Calculated properties

Compound & Space group & Case & Method & Remark & Result \\
\hline
SrZrO3 (perovskite, 8 f.u. cell, 1 Ce in place of Zr) & - & P-1, stress-free & LDA & not checked against measurements & computed band gap Eg 2.61 eV \\
GaAl7N8 & Cm & Ce on Ga's site, an ordered alloy & G₀W₀@r2SCAN + r2SCAN relaxation energies & less sure for a partly filled d or f shell; the host's gap may be too narrow; a doubtful quasiparticle; not converged with the cell's size; not checked against measurements & (+1/0) thermodynamic transition level above the valence band edge 2.86 eV \\
adsorbate-free β-Ga2O3(010) & - & ligand transfer O* + Htfac → O-H* + tfac* (tfac = trifluoroacetylacetonate), which hands tfac to a top Ga atom (originally bonded to 3 O), simulation cell with a 1.37 nm² cross-section parallel to the surface & HSE06-D3(BJ)//r2SCAN+rVV10 & not checked against measurements; the surface is metastable, as it has a lower form & adsorption energy E_ads prior to reaction, with negative values for exothermic adsorption -1.54 eV; reaction energy referenced to the separated reactants -3.04 eV; ΔE_rxn (reactants at infinite separation → product, lowest-energy surface found) -3.57 eV \\
reaction Rh(acac)(cod)* + O* → Rh(cod)* + CH3C(O)2CHC(CH3)O* on Rh(211) precovered with 7.9 O per nm² & - & 1.78 nm² cell, acac: acetylacetonate, cod: 1,5-cyclooctadiene & harmonic transition-state theory on optB88-vdW//rev-vdW-DF2 & the same calculation in rev-vdW-DF2 missed its lab check on clean surfaces' barriers; the surface itself rearranges; the layer rearranges into a higher form than its reference, and a lower one may exist; only an estimate, as no saddle converged; may be too fast, as any rise to the separated fragments isn't counted & base-10 logarithm of the per-site forward rate constant in s⁻¹ at 200 °C and unit coverages -5.5; base-10 logarithm of the per-site forward rate constant in s⁻¹ at 300 °C and unit coverages -2.3; base-10 logarithm of the per-site forward rate constant in s⁻¹ at 400 °C and unit coverages 0.0 \\
α-cristobalite SiO2(101) surface with 4.9 single silanol groups per nm² & - & band of the symmetric C-H stretch of CH2 bonded to two C (one mode per cell) at the reacting site after the step Ru(chd)(CO)3 → Ru(chd)(CO)2* + CO (chd = 1,3-cyclohexadiene), cell covering 1.6 square nanometres & PBEsol & not checked against measurements; the product may have lower forms & out-of-plane IR intensity per cell 33 km/mol \\
cubic yttrium sesquioxide & No. 206 & interstitial nickel atom, in the most stable geometry along its diffusion pathway & HSE06 & not checked against measurements & V_rel (q = 0) 11.5 Å3 \\
amorphous In-Ga oxide (In:Ga = 3:1) & - & O atom (bonded to 2 In and 1 Ga at 1.90 to 2.19 Å), defect-free, quenched sample 6 & HSE06 on r2SCAN geometries & such values missed their lab check; a learned potential made the glass & nuclear quadrupole coupling constant C_Q of ¹⁷O 5.13 MHz \\
thermal ALD, film: NiAl, starting surface: NiAl(100), Al-terminated, pulse sequence: Ni(CO)4, Al(C2H5)3 & - & doses: 10 Pa for 2 s then 100 Pa for 10 s, with 5 s purges & a mean-field microkinetic model on RPBE//rev-vdW-DF2 (worse than guessing on published processes) & this model missed its lab check; growth from the precursor alone may be false; the model has no sink for the precursor's carbon, so any that stays limits growth; saturation is unsure, as dense layers rebuild the surface; unlimited, CVD-like growth from an endless supply of gas, off the film's composition, with solid C favoured; the co-reactant alone keeps depositing its own metal; the precursor alone deposits more if its residues can form a compound; not yet steady & net Al deposition per ALD cycle at 300 °C 12 atoms/nm²; net Ni deposition per ALD cycle at 300 °C 0.86 atoms/nm² \\
bilayer of SnSSe (S-Sn-Se from the bottom) on GaSe sliding from AbbA BcA to AbbA CaB stacking & - & bottom-up stacking notation, uppercase anions, strained into a commensurate 1×1 cell & rev-vdW-DF2 & not checked against measurements; sensitive to the choice of valence shells & interlayer binding energy (in AbbA BcA stacking) 16.72 meV/Å²; barrier to slide out of AbbA BcA stacking 22.05 meV per unit cell; sliding barrier per area (out of AbbA BcA stacking) 1.791 meV/Å²; energy barrier for sliding out of AbbA CaB stacking 12.72 meV per unit cell; peak interlayer shear stress (out of AbbA BcA stacking) 373 MPa \\
dissociation step *SiCl2(CH3)2 → *SiCl2CH3 + *CH3 on the (111) facet of Ni & - & - & rev-vdW-DF2 & this method missed its lab check; only an estimate, as no saddle converged; further bonds break past the saddle & energy barrier for the surface reaction from the adsorbed initial state 0.43 eV; transition-state energy relative to the gas-phase reactant -0.11 eV \\
hexagonal boron nitride & - & substitutional carbon on the nitrogen site paired with substitutional silicon on the boron site, at the measured lattice, charge +1, spin 1/2, about Cs symmetry, nucleus: N with 3 B at 1.44 to 1.46 Å, 2.57 Å from the atom with the most spin, mean of 2 alike & r2SCAN on HSE06 geometries & - & ¹⁴N nuclear quadrupole coupling constant -0.46 MHz; integrated spin magnetization in the atom's Voronoi volume 0.024 electrons \\
H-covered Ge(110) & - & reaction Si2Cl6(g) + H* → SiCl3* + SiHCl3(g) (exchange with a surface group; the two bonds swap partners) at a surface Ge atom, 1.36 nm² cell & HSE06-D3(BJ)//r2SCAN+rVV10 & not checked against measurements & E_ads of the unreacted molecule (negative = bound) -0.52 eV; overall reaction energy, from separated reactants to separated products -0.53 eV; reaction energy from separated reactants to adsorbed products, before desorption -0.99 eV; energy needed to release the adsorbed product into the gas phase 0.46 eV \\
dissociation of adsorbed H2 into 2 H adatoms on Ru(0001) with CH3 preadsorbed at 6.9 nm⁻² & - & 1.02 nm² of surface per periodic cell & rev-vdW-DF2 & this method missed its lab check on clean surfaces' barriers & energy barrier for the surface reaction from the adsorbed initial state 0.01 eV; Ea,rev (from separately adsorbed products) 0.36 eV; transition-state energy relative to the gas-phase reactant -0.39 eV; coverage-induced shift of the transition-state energy from its clean-surface value, both relative to the gas phase 0.10 eV \\
low-density a-InGaZnO4 (ρ = 5.24 g/cm³) & - & O atom (of a hydroxyl; neighbours In at 2.13 Å (which has 5 O), In at 2.19 Å (6 O); H at 0.987 Å; 0.99 Å from the defect) at interstitial H (charge +1; as a hydroxyl; nearest metals In at 2.6 Å, In at 2.6 Å, In at 2.9 Å, Ga at 3.1 Å and In at 3.1 Å) & r2SCAN with a full core hole & such values missed their lab check; a learned potential made the glass & change in oxygen K-edge X-ray absorption onset energy from that of the same atom without the defect 1.72 eV; ΔE_centroid (O K-edge XAS, relative to the same atom without the defect) 0.91 eV \\
ordered ZnSe0.25S0.75 & No. 215 & substitutional lead on the zinc site, chemically ordered alloy, elemental reservoirs (Δμi = 0 for all species) & HSE06 & not checked against measurements & energy of defect formation with the Fermi level at the gap centre 2.33 eV; stable charge state q at midgap EF 0.00 e; defect formation energy ΔHD,q (q = +2, EF = EV) 0.71 eV; defect formation energy ΔHD,q (q = +1, EF = EV) 1.32 eV; defect formation energy ΔHD,q (q = 0, EF = EV) 2.33 eV \\
InMe3 adsorbed on AlN(10-10), with one OH on each top Al and one H on each top N & - & molecular adsorption, coverage 1.08 nm⁻² & r2SCAN+rVV10 & the surface is metastable, as it has a lower form & shortest interfacial In-O bond, adsorbate In to substrate O 2.33 Å; largest adsorption-induced change in In-C bond length 0.037 Å \\
the reaction Co(iPr-amd)2* → Co(iPr-amd)* + iPr-amd* on Co/Si-terminated CoSi(100) precovered with 5.1 Cl per nm² & - & 1.56 nm² cell, iPr-amd: N,N'-diisopropylacetamidinate & harmonic transition-state theory on rev-vdW-DF2 & this method missed its lab check on clean surfaces' barriers; includes a transfer of charge that depends on the cell, and is probably overstated; the surface itself rearranges; the layer rearranges into a higher form than its reference, and a lower one may exist; a lower path may have been missed; no saddle was found on the path; may be too fast, as any rise to the separated fragments isn't counted & log₁₀ of the forward rate constant kf (s⁻¹) at 200 °C -8.1; log₁₀ of the forward rate constant kf (s⁻¹) at 300 °C -5.4; log₁₀ of the forward rate constant kf (s⁻¹) at 400 °C -3.4 \\
Si(GeH3)3-H + CH3CO3H + HF in water, oxidation at the Si-H bond (cluster model of SiGe) & - & 3 extra waters included explicitly, relative to the preassociated etchant at 1 M, single-step oxidation path & ωB97M-V/SMD//B3LYP-D4 & this method missed its lab check; the change with temperature is unreliable & Gibbs free energy of activation ΔG‡ at 80 °C for the greatest climb from the reactants or any previously reached minimum 150.3 kJ mol⁻¹; log10 of the reaction rate per bond in 1/s from the Eyring equation at 80 °C with the preassociated etchant complex at 1 M -9.4 \\
CH3C(CH2)CH3(ads) → CH3C(CH2)CH2(ads) + H(ads) on Al/Cu-terminated η2-CuAl(001) in the b < c < a axis setting & - & - & optB88-vdW//rev-vdW-DF2 & not checked against measurements & reaction energy relative to isolated adsorbed species, without coadsorbate interactions -0.06 eV \\
β-Si3N4(0001) with NH2 and NH coverages of 6.0 and 6.0 nm⁻² & - & gain peak (mostly the N-H stretch of hydrogen-bonded NH bonded to two Si; the higher in wavenumber of 2 such) in the infrared difference spectrum (after less before, reacting groups only, field normal to the surface, 20 cm-1 line width) of the step N-H* + SiCl4 → N-SiCl3* + HCl, cell covering 1.5 square nanometres & r2SCAN+rVV10 & not checked against measurements; the product may have lower forms & height-matched single-line IR intensity gained per simulation cell 16 km/mol \\
Cu(100) (clean surface) & - & Xe atom (bonded to Cu of the surface) of reacted XeF2 (split into Xe (on Cu) and 2 × F (on Cu)), adsorbed at a surface density of 0.99 × 10¹⁴ per cm² & RPBE ΔSCF on r2SCAN+rVV10 geometries & not checked against measurements; other products may be lower & Xe 3d5/2 BE shift from Xe with 2 bonded F neighbors in XeF2 vapor (WF of the adsorbate-free surface added) -4.88 eV \\
O vacancy near the amorphous ZrO2/amorphous Al2O3 interface & - & site in the amorphous Al2O3 film, 4.1 Å off interface 1, CN = 3 (Al) & HSE06 & one site in one model; shallow levels aren't counted; a nearby site is lower; a lower state of another sort isn't counted; includes a wider rearrangement of the stack; a lower structure may be missing & lowest-formation-energy charge state with the Fermi level at the valence band edge of amorphous ZrO2 2 e; equilibrium defect charge in the n-type limit, EF = EC of amorphous ZrO2 0.00 e \\
ZnF2(110) with one added ZnF2 unit & - & ligand transfer F* + SiHCl(CH3)2 → Cl* + SiHF(CH3)2, which hands Cl to the added Zn atom (originally bonded to 5 F), 1.65 nm² cell & RPBE//r2SCAN+rVV10 & not checked against measurements; the product has a lower form & net reaction energy including product desorption, relative to the separated reactants -0.92 eV; energy of the desorbed gaseous product relative to its adsorbed state -0.19 eV \\
reaction Ru(Me-amd)2(CO)2* → Ru(Me-amd)2(CO)* + CO* on Al-terminated RuAl(100) precovered with 22.3 Ru per nm² & - & 1.61 nm² cell, Me-amd: N,N'-dimethylacetamidinate & harmonic transition-state theory on RPBE//rev-vdW-DF2 & an adsorbed state may be short-lived; the program warned about an electronic state; the search may have missed a lower arrangement of the layer; may be too fast, as any rise to the separated fragments isn't counted & log₁₀ of the forward rate constant kf (s⁻¹) at 200 °C 10.7; log₁₀ of the forward rate constant kf (s⁻¹) at 300 °C 11.2; log₁₀ of the forward rate constant kf (s⁻¹) at 400 °C 11.5 \\
α-aluminum(III) oxide & - & substitutional carbon on the oxygen site paired with substitutional gallium on the aluminum site, lowest-energy structure taken separately for each charge & r2SCAN & the supercell may bias an open shell's anisotropy; not checked against measurements & strain derivative of the defect formation energy, dE_f/dε, for biaxial tension in the (001) plane, q = -1, EF at the VBM -342 meV/%; rate of change of the formation energy with uniaxial-stress tensile strain along [100], q = -1, Fermi energy at the valence band edge, lowest value over orientations -142 meV/%; max ∂E_form/∂ε for [100] uniaxial stress, tension positive, maximum taken over orientations, charge state q = -1, εF = VBM -100 meV/% \\
scission of the Si-N bond of Si(OH)3-NH2 (a Si3N4 model cluster) by OH⁻ in aqueous solution & - & associative attack at 1 molar etchant, with 2 more water molecules included explicitly & LC-ωPBE-D3(BJ)/SMD//B3LYP-D4 & this method missed its lab check; the change with temperature is unreliable; ωB97M-V's Si-N barriers are far below those from measured etch rates & base-10 logarithm of the per-bond Eyring rate in s⁻¹ at 80 °C and an etchant concentration of 1 mol L⁻¹ 4.6 \\
monoclinic hafnium(IV) oxide & - & substitutional carbon on the oxygen site paired with substitutional yttrium on the hafnium site, charge +3, on the O site with 3 Hf at 2.04 to 2.14 Å, atom: C with 2 O at 1.29 to 1.30 Å, 1 Hf at 2.27 Å and 1 Y at 2.70 Å, part of the defect & r2SCAN ΔSCF & such values missed their lab check & initial-state C 1s binding-energy shift with respect to the C interstitial with charge +4 -2.76 eV \\
H transfer from adsorbed CH3OH to the surface, leaving adsorbed CH3O, on Ir(111) already bearing 1.9 MeCp ligands per square nanometer & - & 1.61 nm² of surface per periodic cell & rev-vdW-DF2 & this method missed its lab check on clean surfaces' barriers; any barrier to entering the layer is left out & transition-state energy relative to the gas-phase reactant 0.07 eV \\
gas-phase dissociative electron attachment e⁻ + LaCl2(NEt2) → LaCl(NEt2)⁻ (rearranged) + Cl & - & - & r2SCAN-D4//ωB97X-D3(BJ) & not checked against measurements & thermodynamic threshold (T = 0 K) 4.48 eV \\
oxygen dangling bond (two hafnium neighbors) with added hydrogen close to the interface of amorphous HfO2 on single-layer MoS2 & - & 1.5 Å from interface 2 on the amorphous HfO2 side & r2SCAN+rVV10 & one site in one model; this method missed its lab check & oxygen-hydrogen bond length, charge state 0 0.969 Å; harmonic wavenumber of the O-H stretching vibration for charge state 0 3687 1/cm; anharmonic oxygen-hydrogen stretching wavenumber, charge 0 3504 1/cm; O-D stretch frequency in the harmonic approximation, charge state 0 2684 1/cm; anharmonic O-D stretching frequency, charge state 0 2587 1/cm \\
superlattice of alternating (110) layers of perovskite SrTiO3 and SrZrO3 & - & 1/3 stacking of cation planes, fully relaxed cell, P21 symmetry, pseudocubic setting a ≤ b & PBEsol on r2SCAN+rVV10 geometries & not checked against measurements & mean Born dynamical charge of zirconium in the a direction 6.13 e; mean Born charge of zirconium in the b direction 6.14 e; average Born effective charge of Zr along the c axis 5.95 e; mean Born dynamical charge of oxygen in the a direction -2.87 e; mean Born charge of oxygen in the b direction -2.87 e; average Born effective charge of O along the c axis -2.74 e \\
m-zirconium(IV) oxide & - & substitutional chlorine on the oxygen site paired with substitutional strontium on the zirconium site, defect charge -1, O site with CN = 3, host d(O–Zr) = 2.05–2.16 Å & r2SCAN & - & average Bader charge of 2 O atoms 2.3 Å from the defect center (lower-valued of 2 types at that distance) -1.35 e; q_Bader(O) for one atom 2.3 Å from the defect center (higher of 2 distinct values at this distance) -1.29 e; net Bader charge of one oxygen atom located 2.8 Å from the centre of the defect -1.29 e; net Bader charge of one zirconium atom located 2.8 Å from the centre of the defect 2.58 e; net Bader charge of one zirconium atom located 2.9 Å from the centre of the defect 2.59 e; net Bader charge of one oxygen atom located 3.0 Å from the centre of the defect -1.29 e \\